| formula | system | functional | remark | E_onset(with defect) − E_onset(without defect) for the same atom's O K-edge absorption [eV] | shift of the intensity-weighted mean energy of the O K-edge absorption vs. the same atom with the defect absent [eV] |
|---|---|---|---|---|---|
| amorphous InGaZnO4 | O atom (of a hydroxyl; neighbours Ga at 1.90 Å (which has 4 O), In at 2.17 Å (5 O); H at 0.981 Å; 0.98 Å from the defect) at interstitial H (charge +1; as a hydroxyl; nearest metals Ga at 2.5 Å, Ga at 2.6 Å, In at 2.6 Å, Ga at 2.9 Å and Zn at 3.1 Å) | LAK with a full core hole on r2SCAN geometries | such values missed their lab check; a learned potential made the glass | 2.87 | 1.08 |